Q: What does r²SCAN give for Y₃Pt₄Ga₂ in C2/m, No. 12?
A: The formation enthalpy is -1.14 eV per atom.

Q: What does r2SCAN+rVV10 give for Fr₂RbGdCl₆ in Fm3̄m, No. 225?
A: The formation enthalpy is -2.48 eV per atom.

Task: estimate the r2SCAN+U result for Ca₃Fe₂Ga₂O₁₀ in Pc, No. 7.
Answer: formation enthalpy -2.26 eV per atom

Task: estimate the r²SCAN result for Ca₂Pt₃Si in P6₃/mmc, No. 194.
Answer: formation enthalpy -1.03 eV per atom